Zinc incorporated on the tin sublattice neighboring gallium incorporated on the tin sublattice in cassiterite (SnO₂) (charge -2, spin 1/2, about Cs symmetry, nucleus: Sn with 6 O at 2.05 to 2.09 Å, 3.63 Å from the atom with the most spin) was studied in HSE06 (remark: the isotropic part lacks core polarization), where its tin-119 hyperfine tensor eigenvalue with the smallest absolute value equals 11.5 MHz, its intermediate-magnitude principal component of the tin-119 hyperfine interaction equals 12.6 MHz and its principal ¹¹⁹Sn hyperfine coupling constant of largest magnitude equals 13.1 MHz.